First-principles data

tetragonal ScRhPt2 (P4/mmm), Ta-on-Sc substitution (Ta_{Sc}), site fraction 1/8
functional: PBEsol+SOC
remark: doubtful: it includes the strain energy of another functional's geometry
substitutional energy: 0.22 eV

(010) orthorhombic NbCuSn surface (Pnma), thickness t = 5.8 Å
functional: r²SCAN+D3(BJ)-ATM
surface energy γ: 1.87 J/m^2

GdRuSi (P4/nmm)
functional: PBEsol
lattice parameter along the a axis: 4.167 Å
c: 6.578 Å
density: 8.327 g/cm^3
mean nearest-neighbour distance: 2.601 Å
minimum nearest-neighbour distance: 2.416 Å
measured: a = 4.192, c = 6.602 Å (CeFeSi type, 298 K, X-ray powder diffraction)

(110) elpasolite Rb2NaCrF6 surface, thickness t = 8.9 Å
functional: r2SCAN
ionization potential: 5.31 eV

tetragonal ordered In0.5Ga0.5Bi (I-42d)
functional: PBEsol
mean atomic volume: 34.7 Å³ per atom

(11-20) hexagonal MgCuP surface (P6_3mc), thickness t = 3.9 Å
functional: vdW-DF2
ionization potential: 4.54 eV

monoclinic Ba2Y2O5 (C2/m)
functional: HLE17
electron band mass: 0.78 m₀

(001) tetragonal Co2Pt surface (I4_1/amd), thickness t = 11.0 Å
functional: r2SCAN
remark: doubtful
spin polarization near EF: -69.52 %

monoclinic ZnSnPSb (Cc), S-on-P substitution (S_{P}), site fraction 1/8
functional: r2SCAN
theoretical max. energy gap near EF: 0.281 eV
theoretical energy gap between occupied and unoccupied states: 0.000 eV

trigonal CoPbO6At (P312)
functional: r2SCAN
electron band mass: 0.86 m₀

Cd3TeSe2 (C2)
functional: BEEF-vdW
remark: doubtful: it includes the strain energy of another functional's geometry
formation energy from the elements: -0.42 eV atom⁻¹

Co2Ni3Pd3 (P2/m)
functional: r2SCAN
total magnetic moment per atom: 0.89 μ_B/atom